Calculated properties

A Nb–vacancy defect pair (Nb_Hf–V_O) in m-HfO2 (charge -2, spin 1/2, on the O site with 4 Hf at a mean 2.20 Å, about C1 symmetry, nucleus: Hf with 6 O at 2.10 to 2.22 Å, 3.09 Å from the atom with the most spin) was studied in DFT-HSE06, where its net spin on the atom (in its Voronoi cell) equals 0.004 electrons and its net d spin on the atom (in its PAW sphere) equals -0.002 electrons. Within PBEsol on HSE06 geometries, Mo at the Si position (Mo_Si) in 4H-SiC (4H polytype, charge -1, spin 3/2, on the quasi-cubic site of Si, about Cs symmetry, nucleus: Si with 4 C at 1.85 to 1.92 Å, 3.12 Å from the atom with the most spin) is found to have a net spin on the atom (in its Voronoi cell) of 0.054 electrons.